Cu2 Na1 Se4 V1 (P-42m) by MACE-MPA-0 (machine-learned potential) → volume per atom 28.4 Å³ per atom